First-principles data

[DD-RSH-CAM] mercury(II) molybdate (C2/c, monoclinic), neutral Mo-on-Hg antisite defect (MoHg), supercell of 24 atoms: theoretical gap between the highest occupied and lowest unoccupied levels = 0.000 eV, cell spin magnetic moment = 2 μ_B, largest local spin magnetic moment μ_spin = 2.502 μ_B
[HSE06] CaYAgAl (F-43m, cubic), (110) slab, 7.7 Å thick film (remark: doubtful: it includes the strain energy of another functional's geometry): surface energy = 0.9 J m-2
[r2SCAN] hexagonal perovskite Ba3LaRu2O9, Rh atom occupying a Ru lattice site (RhRu), 1-in-4 replacement: lattice parameter a = 5.950 Å, average bond length at the dopant site (6 nearest neighbors) = 2.012 Å
[rMS-RPBEl] Y4Ir2Pd (R-3m, rhombohedral), (0001) slab, 15.6 Å thick film (remark: doubtful: it includes the strain energy of another functional's geometry): surface energy = 0.9 J m-2
[PBEsol] Sc3AlO6 (C2/m, monoclinic), Ti atom occupying a Sc lattice site (TiSc) (5-fold site), 1-in-12 replacement: ΔE_sub = 2.2 eV
[HSE06] Zr3TiNi4Ge4 (P-43m): theoretical bandgap energy = 0.8 eV
[SOGGA] Fe6ZrGe4 (R-3m), (0001) surface, 6.6 Å film (remark: not the ground state): work function φ = 5.0 eV
[HSE06] Mg4AuZn3 (R-3m, rhombohedral), (10-10) slab, 4.0 Å thick film (remark: doubtful: it includes the strain energy of another functional's geometry): surface energy = 0.9 J m-2